Simulation summary

HSE06 run on Si vacancy with added H near the interface of nitrided SiO2 on 4H-SiC(11-20), interface 1, 2.2 Å inside the 4H-SiC (remark: one site in one model; the passivant doesn't stay bonded at the defect; the defect moves or rebonds away from this site; its depth differs with its charge; this method missed its lab check) finished: isotropic C-13 hyperfine parameter of the atom with the largest spin population, charge +2 = 273.7 MHz